Crystal	Space group	System	Functional	Result
PtTiGe	#129	-	LDA (VWN)	electronic density of states near the Fermi level (within about 0.2 eV) 0.306 states/eV per atom
ZnEuSbF	#129	shear strain of +1.5% between the [001] and [100] directions	GGA-PBEsol	electronic density of states near the Fermi level (within about 0.2 eV) 2.172 states/eV per atom; near-E_F spin polarization 98.70 %; maximum site-projected spin moment 6.614 μB; strain-induced change in total energy 0.265 meV atom⁻¹; shear stress 0.298 GPa
Ga3Cd	#65	-	r2SCAN-L	electronic density of states near the Fermi level (within about 0.2 eV) 0.341 states/eV per atom; mean magnitude of the group velocity on the Fermi surface 12.01 10⁵ m/s
InCoTiHf	#99	-	r²SCAN	electronic density of states near the Fermi level (within about 0.2 eV) 0.811 states/eV per atom; mean magnitude of the group velocity on the Fermi surface 2.612 10⁵ m/s; near-E_F spin polarization 8.95 %; maximum site-projected spin moment 1.262 μB
La2Pt3ZnSn4	P-4m2	+3% biaxial strain in the (001) plane, other dimensions held	r²SCAN	electronic density of states near the Fermi level (within about 0.2 eV) 0.419 states/eV per atom; average in-plane stress (σ_xx + σ_yy)/2 (tensile > 0) 5.559 GPa
CrFe3S4	P-43m	-	LDA	electronic density of states near the Fermi level (within about 0.2 eV) 0.873 states/eV per atom; near-E_F spin polarization 2.04 %; maximum site-projected spin moment 0.331 μB
NbV2Se4Te2	P3m1	spins ferromagnetic	r2SCAN+D3(BJ)	electronic density of states near the Fermi level (within about 0.2 eV) 0.382 states/eV per atom; near-E_F spin polarization 15.47 %; maximum site-projected spin moment 1.158 μB
CuTa	#123	-	GGA-PBEsol	electronic density of states near the Fermi level (within about 0.2 eV) 0.848 states/eV per atom; mean magnitude of the group velocity on the Fermi surface 4.951 10⁵ m/s